First-principles data

[HSEsol] Ba2SrS3 (space group P-3m1): calculated band gap = 3.05 eV
[DFT-HSE06] B2Fe5 (space group #65), (100)-oriented surface, 4.3 Å thick film: calculated band gap = 0.00 eV
[DFT-HSE06] AuInO2 (space group #166): calculated band gap = 1.08 eV
[DFT-HSE06] ordered Mg0.2Cd0.8O (space group #82), (100)-oriented surface, 3.9 Å thick film: calculated band gap = 1.98 eV
[DFT-HSE06] Al3As4Ga2P (space group #44): calculated band gap = 2.06 eV
[DFT-PBEsol] NbP3Ta2 (space group #155), (10-10)-oriented surface, 4.9 Å thick film: calculated band gap = 0.00 eV
[optB88-vdW] Al2HfTi2 (space group #127): calculated band gap = 0.00 eV
[HSE03] Ru3GaAl2 (space group Cmmm), (010) surface, 6.3 Å film: calculated band gap = 0.00 eV